When B on Ga's site next to Cd on Ga's site in wurtzite GaN (P63mc) (charge 0, spin 1/2, about C1 symmetry, nucleus: N with 1 B at 1.65 Å and 3 Ga at 2.00 to 2.01 Å, 2.51 Å from the atom with the most spin) is calculated with PBEsol on HSE06 geometries, the ¹⁴N isotropic hyperfine coupling constant is 8.21 MHz, the ¹⁴N anisotropic hyperfine constant b (A∥ = a + 2b) is 3.39 MHz, the ¹⁴N quadrupole coupling constant e²qQ/h is 0.84 MHz and the net spin within the atom's Voronoi cell is 0.065 electrons.
We ran r²SCAN on HSE06 geometries on a complex of the nitrogen vacancy and substitutional carbon on the nitrogen site in c-boron nitride (charge +1, spin 1/2, about Cs symmetry, nucleus: N with 4 B at 1.56 to 1.57 Å, 6.64 Å from the atom with the most spin) (remark: in a test radical the isotropic part was over 25% off the all-electron value) and found that its ¹⁴N isotropic hyperfine coupling constant is 2.26 MHz and its ¹⁴N anisotropic hyperfine constant b (A∥ = a + 2b) is 0.38 MHz.
We ran r²SCAN on HSE06 geometries on a complex of a nitrogen antisite on the oxygen site and substitutional boron on the silicon site in disilicon dinitride oxide (Si₂N₂O) (#36) (charge -1, spin 1/2, about C1 symmetry, nucleus: N with 3 Si at 1.71 to 1.74 Å, 2.72 Å from the atom with the most spin) (remark: in a test radical the isotropic part was over 25% off the all-electron value) and found that its ¹⁴N isotropic hyperfine coupling constant is 9.15 MHz and its ¹⁴N anisotropic hyperfine constant b (A∥ = a + 2b) is 2.32 MHz.
We ran r²SCAN on HSE06 geometries on Ge on Al's site next to a vacancy of N in wurtzite AlN (P63mc) (charge -3, spin 1/2, about Cs symmetry, nucleus: N with 4 Al at 1.80 to 2.14 Å, 3.0 Å from the atom with the most spin) (remark: in a test radical the isotropic part was over 25% off the all-electron value) and found that its ¹⁴N isotropic hyperfine coupling constant is 5.18 MHz and its ¹⁴N anisotropic hyperfine constant b (A∥ = a + 2b) is 1.13 MHz.